Computed values

Within r2SCAN+U, cubic barium chromium rhenium oxide BaCrReO6 (space group F-43m) is found to have a net moment of 0.00 μB/atom.

tetragonal potassium copper iron selenide KCuFeSe2 (space group I-4m2) was studied in r2SCAN, where its net moment equals 0.00 μB/atom.

Within PBE, cubic nickel cobalt sulfide Ni5Co4S8 (space group F-43m) is found to have a net moment of 0.00 μB/atom.

Within PBE, cubic Ta3Co intermetallic (space group Pm-3n) is found to have a net moment of 0.00 μB/atom.

Within r2SCAN, tetragonal lanthanum manganese tin oxide LaMnSnO (space group P4/nmm) is found to have a net moment of 0.00 μB/atom.

Within r2SCAN+rVV10, orthorhombic SrLu2O2F4 (space group Aea2) is found to have a net moment of 0.00 μB/atom.

trigonal silver telluride (Ag2Te) (space group P-3m1) was studied in PBE, where its net moment equals 0.00 μB/atom.

Within r2SCAN+rVV10, monoclinic lead osmium iodide Pb2OsI6 (space group P21/c) is found to have a net moment of 0.00 μB/atom.

Within r2SCAN+U, triclinic ZnCo(PO4)(OH) (space group P-1) is found to have a net moment of 0.00 μB/atom.

Within r2SCAN+rVV10, triclinic InI2Br (space group P1) is found to have a net moment of 0.00 μB/atom.

Within r2SCAN, rhombohedral actinium molybdenum oxide AcMoO3 (space group R-3c) is found to have a net moment of 0.00 μB/atom.

Within r2SCAN, cubic barium silver oxide BaAg6O8 (space group Fm-3m) is found to have a net moment of 0.00 μB/atom.

Mo2NH (space group I41/amd) was studied in r2SCAN, where its net moment equals 0.00 μB/atom.

Within r2SCAN, tetragonal strontium rhodium phosphide SrRh2P2 (space group I4/mmm) is found to have a net moment of 0.00 μB/atom.

CoTeSe (space group P21/c) was studied in r2SCAN, where its net moment equals 0.33 μB/atom.

Within HSE06, orthorhombic bismuth oxyfluoride (BiOF) (space group Cccm) is found to have a net moment of 0.00 μB/atom.

cinnabar (HgS) (space group P3121) was studied in HSE06+D3, where its net moment equals 0.00 μB/atom.

rhombohedral potassium vanadium bromide KVBr3 (space group R-3c) was studied in r2SCAN+U+rVV10, where its net moment equals 0.00 μB/atom.

monoclinic CsPSO6 (space group P21/m) was studied in r2SCAN+rVV10, where its net moment equals 0.00 μB/atom.

half-Heusler SmNiBi was studied in r2SCAN (remark: 4f moments left out), where its net moment equals 0.00 μB/atom.

hexagonal praseodymium ruthenium silicide PrRu3Si2 (space group P6/mmm) was studied in PBE (remark: 4f moments left out), where its net moment equals 0.00 μB/atom.

Within r2SCAN, monoclinic lutetium borate (LuBO3) (space group Cm) is found to have a net moment of 0.00 μB/atom.

Within PBE, double perovskite Sr2HoRuO6 (remark: 4f moments left out) is found to have a net moment of 0.00 μB/atom.

hexagonal barium fluoride was studied in r2SCAN+rVV10, where its net moment equals 0.00 μB/atom.